DFT results

fluorinated w-ZnO(10-10), 11.9 F nm⁻², surface Zn atom (bonded to 2 F and 2 O, and to Cl of the adsorbate; 1.2 Å below the adsorbate-free surface's top heavy atom) beside reacted AlCl3 (split into AlCl2 (on F and O) and Cl (on Zn)), coverage 0.75 × 10¹⁴ cm⁻² by r2SCAN ΔSCF on r2SCAN+rVV10 geometries (remark: its lab check passed, but had no case like this; the surface is metastable, as it has a lower form; its calibration, in a metal, may not carry over; other products may be lower) -> EB(Zn 2p3/2) (adsorbate-free surface E_vac = 0, calibrated to one experimental line) 1028.37 eV
InAl3As4 in P-43m, Pb on Al's site, an ordered alloy by r2SCAN with HSE06 band edges (remark: such peaks were too low in GaN; this method missed its lab check on levels) -> luminescence band maximum for radiative capture of a hole by the defect with charge 0 1.16 eV
monoclinic ZrO2(010) sandwiched between TiN(001) electrodes, Ti atom (bonded to 5 N at 2.05 to 2.16 Å; 2.1 Å from the defect's centre; in the electrode's outer plane) at an O vacancy (2.0 Å into the monoclinic ZrO2(010) from the electrode's outer plane) in a stack by LAK ΔSCF on r2SCAN geometries (remark: atoms' shifts narrowly missed their lab check; one small model of the interface; the stack has a lower, rebuilt form; the stack's own moments are left out) -> Ti 2p3/2 BE (vs. EF, calibrated to one measured line) 454.73 eV, Ti 2p core-level shift (CLS) referenced to the mean binding energy within the electrode in the absence of the defect -0.27 eV
amorphous SiOCN with 11% H (modelled as Si40O40N18C10H14), reaction Si-N + H2S → Si-SH + H-N of one molecule with one Si-N bond, at one 1.74 Å bond picked as typical, with the attacked Si bonded to 3 O and 1 N, and the leaving N to 1 H and 2 Si at angles of 107° and 139° to the bond by r2SCAN+rVV10 (remark: the glass is a bond-switching model) -> calculated supercell bandgap at the Γ point prior to insertion of the molecule 4.89 eV, calculated band gap Eg of the simulation cell (Γ point, pre-reactive complex) 4.56 eV